{"formula": "rhombohedral Al₄CoIrRh₂", "sg": "R-3m", "xc": "HSE06", "remark": "doubtful: it includes the strain energy of another functional's geometry", "formation energy [eV per atom]": -1.07}
{"formula": "monoclinic Pt₄SSe₅Te₂", "sg": "Pm", "case": "neutral Te monovacancy (site 2 of 2), supercell size: 24 atoms, reference: pure elements", "xc": "MACE-MPA-0 (machine-learned potential)", "remark": "doubtful: it includes the strain energy of another functional's geometry", "formation energy [eV]": 1.42}
{"formula": "Cu2SnS2Se", "sg": "Cm", "xc": "PBEsol", "computed gap between filled and empty levels [eV]": 0.000}
{"formula": "tetragonal Nb₂Pd₉Sb", "sg": "P4/mmm", "case": "neutral Sb-on-Pd antisite (site 1 of 4), supercell size: 24 atoms, reference: pure elements", "xc": "MACE-MPA-0 (machine-learned potential)", "formation energy [eV]": 1.86}
{"formula": "cubic Co₃V", "sg": "Pm-3m", "case": "Co-site Pb, 1 of 24 replaced", "xc": "PBEsol", "density of states within about 0.4 eV of the Fermi level [states/eV per atom]": 0.973}
{"formula": "tetragonal Al₂YZn₂", "sg": "I4/mmm", "case": "Al-site Ga, 1 of 10 replaced", "xc": "r2SCAN", "lattice constant a [Å]": 4.075, "lattice constant c [Å]": 10.91, "mean distance from the doped site to its 8 nearest neighbours [Å]": 2.721, "change in volume per atom [%]": -0.173}
{"formula": "Ba₂NaO₆Ru", "case": "(110) film, thickness ~12 Å, S replacing the outermost O atoms", "xc": "HSE06", "remark": "doubtful", "computed band gap [eV]": 0.21}
{"formula": "orthorhombic AlSi₂Zr₂", "sg": "Immm", "xc": "rev-vdW-DF2", "density of states within about 0.2 eV of the Fermi level [states/eV per atom]": 0.441}
{"formula": "tetragonal Cu₄Ni", "sg": "I4/m", "case": "(110) slab, 11.9 Å slab", "xc": "HSE06", "density of states within about 0.2 eV of the Fermi level [states/eV per atom]": 0.277}
{"formula": "monoclinic IMgSbSe₂", "sg": "C2/m", "xc": "PET-OMat-S (machine-learned potential)", "shear modulus (Hill average) [GPa]": 14.50, "Young's modulus (Hill average) [GPa]": 35.98, "Poisson's ratio (Hill average)": 0.241, "longitudinal speed of sound in a polycrystal [km/s]": 2.925, "transverse speed of sound in a polycrystal [km/s]": 1.709, "elastic Debye temperature [K]": 184.0}
{"formula": "orthorhombic Ga₆HfTi₅", "sg": "Immm", "case": "neutral Ga monovacancy (next to 4 Ga, 2 Hf and 6 Ti), supercell size: 36 atoms, reference: pure elements", "xc": "PBEsol", "formation energy [eV]": 2.40}
{"formula": "monoclinic Co₂NiRu₂Si₁₀", "sg": "C2/m", "case": "(100) slab, 9.1 Å slab", "xc": "r2SCAN", "mean distance to the nearest neighbour [Å]": 2.291, "distance between the film's outermost nuclei [Å]": 7.886, "shortest distance between two atoms [Å]": 2.202}
{"formula": "Cd4MnS4Se", "sg": "I-4", "case": "(100) surface, 13.8 Å film", "xc": "PBEsol+DMFT", "largest lasting moment of a d shell in the paramagnet [μB]": 4.811, "largest instantaneous moment of a d shell [μB]": 4.831}
{"formula": "tetragonal Cu₂Ga₂HfNi₂Ti", "sg": "P-4m2", "case": "neutral Ti monovacancy, 32-atom supercell", "xc": "r2SCAN+SOC", "density of states within about 0.4 eV of the Fermi level [states/eV per atom]": 0.466}
{"formula": "YScSe2", "sg": "R-3m", "case": "S substituting for Se, 1 in 14", "xc": "r2SCAN", "density of states within about 0.4 eV of the Fermi level [states/eV per atom]": 0.503}
{"formula": "epsilon-Co₃N", "case": "Co-site Zn, 1 of 18 replaced", "xc": "PBEsol", "lattice constant a [Å]": 4.487, "lattice constant c [Å]": 4.277, "mean distance from the doped site to its 2 nearest neighbours [Å]": 2.142, "change in volume per atom [%]": 1.396}
{"formula": "LaZnSi", "sg": "P-6m2", "case": "(11-20) surface, 23.0 Å film", "xc": "r2SCAN+SOC", "surface energy [J/m²]": 1.37}
{"formula": "NbPt2Pd6", "sg": "C2/m", "xc": "HSE12s", "computed band gap [eV]": 0.00}
{"formula": "H₂INa₃", "case": "(100) film, slab thickness of about 9 Å, indexed in the ordered cell, Na atoms nearest the surface replaced with K", "xc": "HSE06", "computed smallest direct gap [eV]": 3.913}
{"formula": "rhombohedral AlCOY", "sg": "R-3m", "case": "(11-20) slab, 6.9 Å slab", "xc": "HSE06", "computed band gap [eV]": 2.13}
{"formula": "tetragonal CoMnNi₂", "sg": "I4/mmm", "case": "(100) slab, 5.2 Å slab", "xc": "HSE06", "remark": "doubtful: it includes the strain energy of another functional's geometry", "surface energy [J/m²]": 1.43}
{"formula": "trigonal Fe₂Ga₃", "sg": "P-3m1", "case": "(0001) slab, 14.6 Å slab", "xc": "HSE06", "magnetic moment [μB per atom]": 1.08}
{"formula": "tetragonal AcOPZn", "sg": "P4/nmm", "case": "(100) slab, 10.2 Å slab", "xc": "mBEEF", "electron affinity [eV]": 2.65}
{"formula": "tetragonal CrPt₅", "sg": "P4/mmm", "xc": "PBEsol", "elastic constant C13 [GPa]": 216.0, "elastic constant C33 [GPa]": 399.2, "elastic constant C44 [GPa]": 89.26, "largest spin moment on one atom [μB]": 0.382, "Poisson's ratio (Hill average)": 0.345, "longitudinal speed of sound in a polycrystal [km/s]": 4.599}
{"formula": "In7GaSe8", "sg": "R3m", "case": "sheet, 1 layer", "xc": "HSE06+D3", "remark": "doubtful", "ionization energy [eV]": 6.46}
{"formula": "triclinic Ge₅S₃SnTe₃", "sg": "P1", "case": "Ge-site Ga (site 3 of 5), 1 of 10 replaced", "xc": "AM05", "remark": "doubtful: it includes the strain energy of another functional's geometry", "substitution energy [eV]": -0.11}
{"formula": "Cd4Hg3Se3Te4", "sg": "Cm", "case": "neutral Cd vacancy (site 3 of 4), 42-atom cell", "xc": "r2SCAN", "mean outward shift of the defect site's first shell of neighbours [Å]": -0.072, "largest shift of a host atom [Å]": 0.231}
{"formula": "monoclinic CsO₄Rb₃Rh", "sg": "Cm", "xc": "r2SCAN", "remark": "doubtful", "electron effective mass [electron masses]": 4.80}
{"formula": "TaCoNiSi3", "sg": "R3m", "case": "(11-20) surface, 9.6 Å film", "xc": "MACE-MPA-0 (machine-learned potential)", "surface energy [J/m²]": 1.80}
{"formula": "IrRh5Al6", "sg": "C2/m", "case": "Ge substituting for Al (next to 2 Ir and 6 Rh), 1 in 18", "xc": "BEEF-vdW", "density of states within about 0.4 eV of the Fermi level [states/eV per atom]": 0.397}
{"formula": "rhombohedral BiNaO₆Sc₂", "sg": "R3", "case": "Na-site Cd, 1 of 4 replaced", "xc": "r2SCAN", "lattice constant a [Å]": 5.502, "lattice constant c [Å]": 14.65, "mean distance from the doped site to its 6 nearest neighbours [Å]": 2.357, "change in volume per atom [%]": 0.510}
{"formula": "Rb4K4Ag4As3P", "sg": "Cm", "xc": "HSE06", "energy of mixing from RbKAgP and RbKAgAs in the P21/m structure [meV/atom]": 0.609}